The reaction [C6H12BO2]* + HfCl4 → Cl* + [C6H12BO2]HfCl3* at a full inhibitor layer of pinacolborane (bound by HBpin → BC6H12O2* + ½ H2; 2.7 per nm²) on clean copper (111) surface (10 Pa gas pressure, 1.48 nm² cell) was studied in transition-state theory on r2SCAN+rVV10 (remark: not checked against measurements; from a constrained structure, not a true saddle; the top may be a constrained point on the way into the layer; with estimated vibrations), where its Arrhenius activation energy of the reaction from the adsorbed state (250 °C) equals 1.52 eV, its log10 of the prefactor of the reaction from the adsorbed state in s⁻¹ (250 °C) equals 13.1, its log10 of the rate constant of the reaction from the adsorbed state in s⁻¹ (250 °C) equals -1.6, its log10 of the reverse rate constant in s⁻¹ (250 °C) equals 1.3 and its log10 of the forward rate per site in s⁻¹, ignoring the reverse reaction (250 °C) equals -11.6.
Within transition-state theory on HSE06-D3(BJ)//r2SCAN+rVV10, the reaction O-H* + WOCl4 → O-WOCl3* + HCl at a full inhibitor layer of (dimethylamino)trimethylsilane (bound by SiMe3(NMe2) + H* → SiC3H9* + C2H7N; 2.7 per nm²) on amorphous Al2O3 film surface with an areal OH density of 7.2/nm² (10 Pa gas pressure, 1.11 nm² cell) (remark: not checked against measurements; one patch of a glass that a learned potential made; the slab has a lower form; with estimated vibrations) is found to have a Arrhenius activation energy of the reaction from the adsorbed state (400 °C) of 1.27 eV, a log10 of the rate constant of the reaction from the adsorbed state in s⁻¹ (400 °C) of 2.5, a log10 of the reverse rate constant in s⁻¹ (400 °C) of 9.8 and a log10 of the reaction probability per collision (400 °C) of -8.7.
Within transition-state theory on r2SCAN+rVV10, the reaction MoO2Cl2 → MoO2Cl* + Cl* at a full inhibitor layer of pyridine (bound by pyridine → C5H4N* + ½ H2; 4.2 per nm²) on clean platinum (111) surface (10 Pa gas pressure, 1.67 nm² cell) (remark: not checked against measurements; from a constrained structure, not a true saddle; the adsorbed precursor is ionized, so this holds only at about one per cell; the inhibitors move aside, over an unknown barrier; the top may be a constrained point on the way into the layer; with estimated vibrations) is found to have a Arrhenius activation energy of the reaction from the adsorbed state (400 °C) of 0.49 eV, a log10 of the prefactor of the reaction from the adsorbed state in s⁻¹ (400 °C) of 12.6, a log10 of the rate constant of the reaction from the adsorbed state in s⁻¹ (400 °C) of 9.0 and a log10 of the forward rate per site in s⁻¹, ignoring the reverse reaction (400 °C) of 2.9.
Within transition-state theory on optB88-vdW//r2SCAN+rVV10, the reaction Ru(EtCp)2 → C14H17Ru* + H* (by C-H scission; Ru(EtCp)2 = bis(ethylcyclopentadienyl)ruthenium) at a full inhibitor layer of (dimethylamino)trimethylsilane (bound by SiMe3(NMe2) → SiC5H14N* + ½ H2; 2.0 per nm²), less one molecule per cell, on bare Rh(111) (0.99 nm² cell, gas at 10 Pa) (remark: not checked against measurements; crowded by its periodic images; its electronic state is in doubt; r2SCAN+rVV10's magnetism here may be an artefact; with estimated vibrations) is found to have a Arrhenius activation energy of the reaction from the adsorbed state (250 °C) of 0.67 eV and a log10 of the rate constant of the reaction from the adsorbed state in s⁻¹ (250 °C) of 6.5.
Within transition-state theory on rev-vdW-DF2//r2SCAN+rVV10, the reaction MoO2(acac)* + H2 → MoHO2* + Hacac on O-MoO2(acac)*-modified a-TiO2 (4.1 OH per square nanometre), the chemisorbed product of O-H* + MoO2(acac)2 → O-MoO2(acac)* + Hacac (10 Pa gas pressure, 1.46 nm² cell) (remark: not checked against measurements; a higher saddle may lie on the way; one patch of a glass that a learned potential made; the precursor's own reaction is doubtful) is found to have a Arrhenius activation energy of the reaction from the adsorbed state (250 °C) of 1.51 eV, a log10 of the rate constant of the reaction from the adsorbed state in s⁻¹ (250 °C) of -2.8, a log10 of the reverse rate constant in s⁻¹ (250 °C) of 7.4 and a log10 of the reaction probability per collision (250 °C) of -16.5.
Within transition-state theory on r2SCAN+rVV10, the reaction [C2H3O2]* + MoCp2H2 → H* + [C2H3O2]MoH(C5H5)2 (MoCp2H2 = bis(cyclopentadienyl)dihydridomolybdenum) at a full inhibitor layer of acetic acid (bound by AcOH + NH2* → C2H3O2* + NH3; 4.3 per nm²), less one molecule per cell, on amorphous Si3N4, surface groups: 4.3 NH2/nm² + 4.3 NH/nm² (10 Pa gas pressure, 1.16 nm² cell) (remark: not checked against measurements; a higher saddle may lie on the way; an unconfirmed saddle; its edge-sharing tetrahedra may be unusually reactive; one patch of a glass that a learned potential made; the slab has a lower form; with estimated vibrations) is found to have a Arrhenius activation energy of the reaction from the adsorbed state (250 °C) of 3.10 eV, a log10 of the prefactor of the reaction from the adsorbed state in s⁻¹ (250 °C) of 11.5, a log10 of the rate constant of the reaction from the adsorbed state in s⁻¹ (250 °C) of -18.3, a log10 of the reverse rate constant in s⁻¹ (250 °C) of -5.2 and a log10 of the reaction probability per collision (250 °C) of -28.0.
Within transition-state theory on HSE06-D3(BJ)//r2SCAN+rVV10, the reaction CoCp(CO)2 → Co(C5H5)(CO)* + CO (CoCp(CO)2 = dicarbonyl(cyclopentadienyl)cobalt) on amorphous HfO2 film surface with an areal OH density of 6.7/nm² (10 Pa gas pressure, 1.19 nm² cell) (remark: r2SCAN+rVV10 missed its lab check on sticking probabilities; a higher saddle may lie on the way; one patch of a glass that a learned potential made; other bonds change too; the saddle may be that of another motion) is found to have a Arrhenius activation energy of the reaction from the adsorbed state (250 °C) of 1.44 eV, a log10 of the rate constant of the reaction from the adsorbed state in s⁻¹ (250 °C) of -0.8, a log10 of the reverse rate constant in s⁻¹ (250 °C) of 7.5 and a log10 of the reaction probability per collision (250 °C) of -9.0.
The reaction Ru(tmm)(CO)3 → Ru(tmm)(CO)2* + CO* (Ru(tmm)(CO)3 = tricarbonyl(trimethylenemethane)ruthenium) at a full inhibitor layer of phenylphosphonic acid (bound by PhPO3H2 → PC6H6O3* + ½ H2; 4.5 per nm²), less one molecule per cell, on TiN (100), bare (10 Pa gas pressure, 1.78 nm² cell) was studied in transition-state theory on r2SCAN+rVV10 (remark: not checked against measurements; a higher saddle may lie on the way; from a constrained structure, not a true saddle; with estimated vibrations), where its Arrhenius activation energy of the reaction from the adsorbed state (250 °C) equals 2.60 eV, its log10 of the prefactor of the reaction from the adsorbed state in s⁻¹ (250 °C) equals 11.3, its log10 of the rate constant of the reaction from the adsorbed state in s⁻¹ (250 °C) equals -13.8, its log10 of the reverse rate constant in s⁻¹ (250 °C) equals -8.0 and its log10 of the reaction probability per collision (250 °C) equals -26.6.
Within transition-state theory on optB88-vdW//r2SCAN+rVV10, the reaction [C2H3O2]* + WF6 → F* + [C2H3O2]WF5* at a full inhibitor layer of acetic acid (bound by AcOH → C2H3O2* + ½ H2; 7.4 per nm²), less one molecule per cell, on bare W(110) (1.48 nm² cell, gas at 10 Pa) (remark: not checked against measurements; a higher saddle may lie on the way; an unconfirmed saddle; the adsorbed precursor is ionized, so this holds only at about one per cell; with estimated vibrations) is found to have a Arrhenius activation energy of the reaction from the adsorbed state (400 °C) of 2.89 eV, a log10 of the rate constant of the reaction from the adsorbed state in s⁻¹ (400 °C) of -10.6 and a log10 of the forward rate per site in s⁻¹, ignoring the reverse reaction (400 °C) of -14.6.
The reaction O-H* + MoCl5 → O-MoCl4* + HCl at a full inhibitor layer of acetic acid (bound by AcOH + OH* → C2H3O2* + H2O; 3.4 per nm²) on a-WO3 with 4.1 OH/nm² (W native oxide model) (10 Pa gas pressure, 1.46 nm² cell) was studied in transition-state theory on optB88-vdW//r2SCAN+rVV10 (remark: not checked against measurements; an unconfirmed saddle; may be too low, as electrons probably enter the slab's coarsely sampled conduction band; one patch of a glass that a learned potential made; with estimated vibrations), where its Arrhenius activation energy of the reaction from the adsorbed state (400 °C) equals 1.74 eV, its log10 of the rate constant of the reaction from the adsorbed state in s⁻¹ (400 °C) equals 1.1 and its log10 of the reaction probability per collision (400 °C) equals -8.9.
Within transition-state theory on rev-vdW-DF2//r2SCAN+rVV10, the reaction Ru(EtCp)2 → C14H17Ru* + H* (by C-H scission; Ru(EtCp)2 = bis(ethylcyclopentadienyl)ruthenium) at a full inhibitor layer of (tert-butyl)(dimethylamino)dimethylsilane (bound by SiMe2(tBu)(NMe2) → SiC8H20N* + ½ H2; 1.9 per nm²) on clean ruthenium (0001) surface (10 Pa gas pressure, 1.57 nm² cell) (remark: not checked against measurements; an unconfirmed saddle; the inhibitors move aside, over an unknown barrier; with estimated vibrations) is found to have a Arrhenius activation energy of the reaction from the adsorbed state (250 °C) of 1.86 eV, a log10 of the rate constant of the reaction from the adsorbed state in s⁻¹ (250 °C) of -5.1, a log10 of the reverse rate constant in s⁻¹ (250 °C) of 7.1 and a log10 of the reaction probability per collision (250 °C) of -17.2.
Within transition-state theory on HSE06-D3(BJ)//r2SCAN+rVV10, the reaction Co(C5H5)* + H2 → CoH(C5H5)* + H* (with that H on an atom that held the fragment) on Cu2O(100) with 5.6 bridging OH per nm² (a model of copper's native oxide), carrying the product of O-H* + CoCp2 → O-Co(C5H5)* + CpH (10 Pa gas pressure, 1.43 nm² cell) (remark: not checked against measurements; a bond of the adsorbed molecule is much longer than in the gas; a spin crossing wasn't calculated; the precursor's own reaction is doubtful) is found to have a Arrhenius activation energy of the reaction from the adsorbed state (250 °C) of 0.35 eV, a log10 of the rate constant of the reaction from the adsorbed state in s⁻¹ (250 °C) of 9.6 and a log10 of the forward rate per site in s⁻¹, ignoring the reverse reaction (250 °C) of -5.7.
The reaction [C4H9S]* + Ru(EtCp)2 → EtCp* + [C4H9S]Ru(EtCp) (Ru(EtCp)2 = bis(ethylcyclopentadienyl)ruthenium) at a full inhibitor layer of butanethiol (bound by BuSH → C4H9S* + H*; 4.4 per nm²), less one molecule per cell, on bare Pnma-NiSi(010) (b < a, c) (10 Pa gas pressure, 1.13 nm² cell) was studied in transition-state theory on r2SCAN+rVV10 (remark: not checked against measurements; from a constrained structure, not a true saddle; the reference layer relaxed to a lower form; the slab has a lower form; with estimated vibrations), where its Arrhenius activation energy of the reaction from the adsorbed state (250 °C) equals 3.41 eV, its log10 of the prefactor of the reaction from the adsorbed state in s⁻¹ (250 °C) equals 13.0, its log10 of the rate constant of the reaction from the adsorbed state in s⁻¹ (250 °C) equals -19.8 and its log10 of the reaction probability per collision (250 °C) equals -33.0.
The reaction Cl* + HfCp(NMe2)3 → NMe2* + Hf(C5H5)Cl(NMe2)2 (HfCp(NMe2)3 = (cyclopentadienyl)tris(dimethylamido)hafnium) on SiO2(101) (α-cristobalite, 4.9 surface Cl/nm²) (10 Pa gas pressure, 1.63 nm² cell) was studied in transition-state theory on rev-vdW-DF2//r2SCAN+rVV10 (remark: this method missed its lab check on sticking probabilities; a lower path may exist), where its Arrhenius activation energy of the reaction from the adsorbed state (250 °C) equals 0.96 eV, its log10 of the rate constant of the reaction from the adsorbed state in s⁻¹ (250 °C) equals 1.2, its log10 of the reverse rate constant in s⁻¹ (250 °C) equals -5.7 and its log10 of the reaction probability per collision (250 °C) equals -12.8.
The reaction Al(iBu)3 → C12H26Al* + H* (by C-H scission; Al(iBu)3 = triisobutylaluminium) at a full inhibitor layer of butanethiol (bound by BuSH → C4H9S* + ½ H2; 5.9 per nm²) on clean molybdenum (110) surface (10 Pa gas pressure, 1.54 nm² cell) was studied in transition-state theory on optB88-vdW//r2SCAN+rVV10 (remark: not checked against measurements; from a constrained structure, not a true saddle; the inhibitors move aside, over an unknown barrier; with estimated vibrations), where its Arrhenius activation energy of the reaction from the adsorbed state (250 °C) equals 3.58 eV, its log10 of the rate constant of the reaction from the adsorbed state in s⁻¹ (250 °C) equals -22.6 and its log10 of the reaction probability per collision (250 °C) equals -34.0.
Within transition-state theory on optB88-vdW//r2SCAN+rVV10, the reaction HfCl4 → HfCl3* + Cl* at a full inhibitor layer of (dimethylamino)trimethylsilane (bound by SiMe3(NMe2) + H* → SiC3H9* + C2H7N; 3.4 per nm²), less one molecule per cell, on amorphous InGaZnO4 film surface with an areal OH density of 6.9/nm² (10 Pa gas pressure, 1.16 nm² cell) (remark: not checked against measurements; from a constrained structure, not a true saddle; one patch of a glass that a learned potential made; the slab has a lower form; the top may be a constrained point on the way into the layer; with estimated vibrations) is found to have a Arrhenius activation energy of the reaction from the adsorbed state (250 °C) of 0.12 eV and a log10 of the reverse rate constant in s⁻¹ (250 °C) of -0.1.